Calculated properties

At the rVV10 level, Al1 As2 B3 N2 (#25) (remark: doubtful: the gap is so narrow that the bands may be inverted) shows a conduction-band effective mass of 0.53 m_0. According to LDA, Bi2 Ge1 Sb2 Te7 (#156) (biaxial ε_∥ = +0.5%, (0001) plane) (remark: doubtful: the gap is so narrow that the bands may be inverted) has a conduction-band effective mass of 0.10 m_0. According to LDA, Ge1 N4 Si2 (#6) (remark: doubtful) has a conduction-band effective mass of 0.58 m_0. At the GLLB-SC level, Cd1 Mg1 Te2 (#156) (biaxial ε_∥ = +0.8%, (0001) plane) shows a conduction-band effective mass of 0.14 m_0. At the PBE level, Cs2 Cu2 Se4 Ti1 (#132) (at a pressure of 1.5 GPa) shows a conduction-band effective mass of 0.77 m_0. According to PBE, Al3 Lu1 O6 (#148) has a conduction-band effective mass of 0.39 m_0. According to PBEsol, Hf3 O8 Zr1 (#25) (biaxial ε_∥ = -1.5%, (010) plane) (remark: doubtful) has a conduction-band effective mass of 0.92 m_0. At the PBE level, Mg1 O4 Pb3 (#107) shows a conduction-band effective mass of 0.49 m_0. At the vdW-DF-C09 level, As1 O8 P1 Pb3 (#160) shows a conduction-band effective mass of 0.57 m_0. At the PBE level, Co3 Li2 Nb1 O8 (#166) shows a conduction-band effective mass of 1.38 m_0. Experimentally, ZnS (hexagonal (C6v)) has an electron mass of 0.28 m_e (single crystal). At the LAK level, 8H-ZnS (P63mc) shows a conduction-band effective mass of 0.21 m_0. At the PBE level, Ge1 Hf1 O2 S1 (#123) shows a conduction-band effective mass of 0.16 m_0. At the LDA level, HfO2 (hafnium dioxide) (#60) shows a conduction-band effective mass of 0.96 m_0. According to r2SCAN, Al4 As2 P1 Sb1 (#8) (remark: doubtful) has a conduction-band effective mass of 0.33 m_0. At the PBEsol level, Be1 Mg1 S4 Zn2 (#160) (-2.4% [1-100] uniaxial strain) shows a conduction-band effective mass of 0.22 m_0. According to LDA, KLi2BN2 (I4/mmm) has a conduction-band effective mass of 0.51 m_0.